First-principles data

* wurtzite aluminium nitride (P6₃mc, No. 186), Sc–vacancy complex (Sc(Al)–Va(N)), charge -2, spin 1/2, about C1 symmetry, nucleus: N with 4 Al at 1.86 to 1.97 Å, 3.53 Å from the atom with the most spin: r2SCAN on HSE06 geometries (remark: in a test radical the isotropic part was over 25% off the all-electron value) isotropic ¹⁴N hfcc 28.8 MHz, axial part b of the ¹⁴N hyperfine interaction (A∥ = a_iso + 2b) 2.40 MHz